compound; symmetry; system; functional; remark; result
RbHS; P2₁/m, monoclinic; (010) in-plane biaxial strain of +1.5%; HSE; -; calculated direct band gap 4.191 eV
Mn₃HgTe₄; P1, triclinic; +3% [010] uniaxial strain, lateral dimensions fixed; HSE12s; -; "maximum atom-resolved spin moment 4.740 μ_B; strain-induced change in total energy 6.054 meV/atom; uniaxial stress (+ tensile, − compressive) 1.900 GPa"
NaIn₂GaI₄; P2/m, monoclinic; -; WC; -; hole eff. mass (directional harmonic avg.) 0.256 m_0
Fe2AlGe; P4/mmm; -; PBEsol+DMFT; -; "highest long-lived on-site d-electron moment in the paramagnetic (PM) phase 0.261 μ_B; largest instantaneous d-shell magnetic moment 1.639 μ_B; quasiparticle mass renormalization 1.420"
I₈Br₃Cl; P1, triclinic; -; HSE06+D3(BJ); -; calculated band gap 2.04 eV
V₃PtB₄; Pmmm, orthorhombic; -; WC; -; density of states within about 0.2 eV of the Fermi energy 0.797 states/eV per atom
In6NP2As3; P3m1; +1% biaxial strain in the (0001) plane; GGA-PBEsol; -; wavenumber of the lowest-lying optical phonon at the Brillouin zone centre (negative if imaginary) 27.97 1/cm
Fe₃Co₄Ge; P4/mmm, tetragonal; external pressure of 8 GPa; r²SCAN; -; wavenumber of the lowest-lying optical phonon at the Brillouin zone centre (negative if imaginary) 165.8 1/cm
ScHf₂Ir₃; P4/mmm, tetragonal; -; HSE; -; formation energy -1.10 eV per atom
TiNbCSi; Pmm2, orthorhombic; -; HSE; -; mean atomic volume 13.8 Å^3/atom
La2AsTe; P4/mmm; -; GGA-PBEsol; -; electrical resistivity at 300 K 21.3 μΩ-cm
BaMg₂Sb₂; P3̄m1, trigonal; -; TPSSh; -; calculated direct band gap 2.141 eV
ScC3O6H3; R3m; on the lattice of YC3O6H3; HLE16; -; "ε∞ (isotropic average) 3.228; directionally averaged long-wavelength refractive index 1.796; double refraction (ne − no) -0.206"
Heusler TiNi₂In; -; -; GGA-PBEsol; -; wavenumber of the lowest-lying optical phonon at the Brillouin zone centre (negative if imaginary) 115.8 1/cm
PbCd3Se2Te2; Amm2; -; PET-MAD-S 1.6 (machine-learned potential); -; mean atomic volume 32.7 Å^3/atom
Ga₅N₃As₂; R3m, rhombohedral; external pressure of 2.5 GPa; GGA-PBEsol; -; wavenumber of the lowest-lying optical phonon at the Brillouin zone centre (negative if imaginary) 39.58 1/cm
InGa₅P₆; P4̄m2, tetragonal; -; GGA-PBEsol; -; "wavenumber of the lowest-lying optical phonon at the Brillouin zone centre (negative if imaginary) 57.70 1/cm; mean κ_lat (T = 300 K) 45.40 W/m·K; κ_lat ⊥ c at 300 K 52.36 W/m·K; c-axis lattice thermal conductivity at 300 K 31.48 W/m·K; average κL at 300 K (isotopically pure) 48.00 W/m·K"
TaCuAg; P4/nmm, tetragonal; -; PET-OMat-S (machine-learned potential); -; "elastic tensor component C11 210.4 GPa; elastic tensor component C12 108.1 GPa; elastic tensor component C13 106.5 GPa; elastic tensor component C33 164.3 GPa; elastic tensor component C44 48.80 GPa"
LiH; R3m, rhombohedral; (0001) in-plane biaxial strain of -4.5%; r2SCAN+D4; -; calculated band gap 3.83 eV
Ru2Pt; Immm; -; r²SCAN; -; "ρ 15.60 g/cm³; average nearest-neighbour interatomic distance 2.641 Å; lattice parameter a 2.708 Å; b lattice parameter 3.796 Å; c 8.231 Å; mean distance d_avg of the 12 nearest atoms from the Ru site 2.706 Å"
Hg₄Si₃GeSe₄; Cm, monoclinic; -; GGA-PBEsol; -; "ρ 7.797 g/cm³; average nearest-neighbour interatomic distance 2.619 Å; lattice parameter a 10.77 Å; b lattice parameter 7.067 Å; c 7.133 Å; conventional unit cell angle β 90.25 degrees"
LiAgF₂; P6₃/mmc, hexagonal; -; GW (G0W0 from HSE06); -; calculated direct band gap 5.347 eV
Y₂NiCuC; P4/mmm, tetragonal; -; HSE; -; formation energy -0.32 eV per atom
W4Te5Se3; Cm; -; optB88-vdW; doubtful: it includes the strain energy of another functional's geometry; formation energy -0.15 eV per atom
Ba2SrAs2; P-3m1; -; M06; -; calculated band gap 1.63 eV
LaBiO₂Se; P2₁/m, monoclinic; -; MACE-MPA-0 (machine-learned potential); -; wavenumber of the lowest-lying optical phonon at the Brillouin zone centre (negative if imaginary) 54.02 1/cm
NbSi₂C₃; P6₃mc, hexagonal; -; r²SCAN; doubtful; "ρph(300 K) in the ab plane 189.9 μΩ-cm; phonon-limited electrical resistivity ρc at 300 K 282.6 μΩ-cm; e-ph coupling constant 1.679; electron mean free path λ (300 K) 0.936 nm"
CaCdGe; P4/nmm, tetragonal; -; PET-MAD-S 1.6 (machine-learned potential); -; wavenumber of the lowest-lying optical phonon at the Brillouin zone centre (negative if imaginary) 78.23 1/cm
LaGa₄; I4/mmm, tetragonal; -; MACE-MPA-0 (machine-learned potential); -; bulk modulus K 60 GPa
GeO₂; C2/c, monoclinic; -; r²SCAN; -; maximum phonon frequency at Γ (simulation cell) 966.6 1/cm
V₈NiPd₃; C2/m, monoclinic; -; r²SCAN; -; "density of states within about 0.4 eV of the Fermi energy 0.999 states/eV per atom; maximum phonon frequency at Γ (simulation cell) 307.7 1/cm; alloy formation enthalpy from the Fmmm parent compounds V₂Pd and V₂Ni 8.373 meV/atom"
Ta2NbAsP2; Cc; -; LDA; -; mean atomic volume 15.8 Å^3/atom